## cubic SnFeNbLi [F-43m]
r2SCAN results
E_f: -0.12 eV atom⁻¹

## rhombohedral Sr2NaKCl6 [R3], uniaxial [11-20] strain of +2.25%
HSE06 results
calculated minimum direct energy gap: 6.602 eV
strain energy: 0.933 meV per atom
uniaxial tensile stress (negative in compression): 0.480 GPa

## orthorhombic Ga2MgTe4 [Fmm2]
r2SCAN results
volume: 32.3 Å3/atom

## trigonal In4Co6BiAu [P3m1]
r2SCAN results
volume: 17.1 Å3/atom

## triclinic VTi2Te4 [P-1], under biaxial strain of +2.4% in the (001) plane
PBEsol+DMFT results
maximum long-time d-shell magnetic moment in the paramagnetic phase: 2.523 Bohr magnetons
largest instantaneous d-shell magnetic moment: 2.858 Bohr magnetons

## tetragonal ZrGe5N8 [I-4]
PET-MAD-S 1.6 (machine-learned potential) results
volume: 12.0 Å3/atom

## IrSbP [P21/c], +1.6% biaxial strain in the (001) plane
PBEsol results
reciprocal of the direction-averaged inverse hole effective mass: 0.356 m_e
strain energy: 10.68 meV per atom
mean biaxial stress (tension positive): 5.700 GPa

## triclinic Pb2ZnMg3S4Se2 [P1]
PBEsol results
electron effective mass m*: 0.59 m_e